Computed values

According to r²SCAN-D4/SMD//B3LYP-D4, the aqueous reaction with reactants H2O2 and Ge(OH)(GeH3)(SiH3)2 and products H2O and Ge(OH)(SiH3)2(OGeH3) (undissociated molecules at 1 mol/L in pure water, no explicit solvent) (remark: checked against only a few measurements) has a ΔG at 25 °C of -353.4 kJ mol⁻¹.
According to PBE0-D3(BJ)/SMD//B3LYP-D4, the aqueous reaction with reactants Br2 and SiH2(SiH3)2 and products SiH3Br and SiH2Br(SiH3) (undissociated molecules at 1 mol/L in pure water, no explicit solvent) (remark: checked against only a few measurements) has a ΔG at 25 °C of -258.4 kJ mol⁻¹.
According to r²SCAN-D4/SMD//B3LYP-D4, the aqueous [BF(OH)3]⁻ → [BF2(OH)2]⁻ conversion by HF with release of H2O (undissociated molecules at 1 mol/L in pure water, no explicit solvent) (remark: ωB97M-V favors borates' fluorination far too much, to judge by measurements; the continuum hydrates HF too weakly) has a ΔG at 25 °C of -56.4 kJ mol⁻¹.
At the ωB97M-V/C-PCM//B3LYP-D4 level, the aqueous reaction with reactants H2O and SiF2(OH)(OSiF3) and products SiF3(OH) and SiF2(OH)2 (undissociated molecules at 1 mol/L in pure water, no explicit solvent) (remark: checked against only a few measurements) shows a ΔG at 25 °C of -10.4 kJ mol⁻¹.
According to ωB97M-V/SMD//B3LYP-D4, the aqueous-phase reaction of H3PO4 with Si(OH)3(OSiF3) to form Si(OH)3(OP(O)(OH)2) and SiF3(OH) (undissociated molecules at 1 mol/L in pure water, no explicit solvent) (remark: checked against only a few measurements) has a ΔG at 25 °C of 6.7 kJ mol⁻¹ and a reaction energy (electronic, no ZPE or thermal corrections) of 5.2 kJ mol⁻¹.
At the PBE0-D3(BJ)/SMD//B3LYP-D4 level, the aqueous reaction with reactants CH3C(O)OOH and SiH2(OH)(GeH3) and products CH3COOH and SiH2(OH)(OGeH3) (undissociated molecules at 1 mol/L in pure water, no explicit solvent) (remark: checked against only a few measurements) shows a ΔG at 25 °C of -440.8 kJ mol⁻¹.
According to LC-ωPBE-D3(BJ)/SMD//B3LYP-D4, the aqueous reaction with reactants CH3C(O)OOH and GeH2F(GeH3) and products CH3COOH and GeHF(OH)(GeH3) (undissociated molecules at 1 mol/L in pure water, no explicit solvent) (remark: checked against only a few measurements) has a ΔG at 25 °C of -380.7 kJ mol⁻¹.
At the LC-ωPBE-D3(BJ)/SMD//B3LYP-D4 level, the aqueous reaction with reactants HF and Si(OH)2(OSiH3)2 and products SiH3(OH) and SiF(OH)2(OSiH3) (undissociated molecules at 1 mol/L in pure water, no explicit solvent) (remark: checked against only a few measurements; the continuum hydrates HF too weakly) shows a ΔG at 25 °C of -23.0 kJ mol⁻¹.
At the LC-ωPBE-D3(BJ)/SMD//B3LYP-D4 level, the reaction in water with H2O2 and Ti(OH)3(NHTi(OH)3) as reactants and Ti(OH)3(OOH) and Ti(OH)3(NH2) as products (undissociated molecules at 1 mol/L in pure water, no explicit solvent) (remark: checked against only a few measurements) shows a ΔG at 25 °C of -71.2 kJ mol⁻¹.
According to ωB97M-V/C-PCM//B3LYP-D4, the aqueous reaction with reactants SiF(OSiH3)3 and NH2OH and products SiF(ONH2)(OSiH3)2 and SiH3(OH) (undissociated molecules at 1 mol/L in pure water, no explicit solvent) (remark: checked against only a few measurements) has a ΔG at 25 °C of 22.9 kJ mol⁻¹.
At the LC-ωPBE-D3(BJ)/SMD//B3LYP-D4 level, the aqueous reaction S(O)2(OH)(OOH) + SiH(SiH3)3 → H2SO4 + Si(OH)(SiH3)3 (undissociated molecules at 1 mol/L in pure water, no explicit solvent) (remark: checked against only a few measurements) shows a ΔG at 25 °C of -418.0 kJ mol⁻¹.
At the DLPNO-CCSD(T)/CBS//B3LYP-D4 plus ωB97M-V/SMD solvation level, the aqueous reaction HF + Si(OH)2(NH2)(NHSiH3) → SiH3(NH2) + SiF(OH)2(NH2) (undissociated molecules at 1 mol/L in pure water, no explicit solvent) (remark: checked against only a few measurements; the continuum hydrates HF too weakly) shows a ΔG at 25 °C of -75.2 kJ mol⁻¹.